Computed values

Zr<sub>3</sub>S<sub>5</sub>Te (R3, #146) | r²SCAN+rVV10 (remark: doubtful: it includes the strain energy of another functional's geometry) | ΔH<sub>f</sub>: -1.7 eV per atom
Sr<sub>4</sub>ZnIn (P4/mmm, #123) | PBEsol | ΔH<sub>f</sub>: -0.2 eV per atom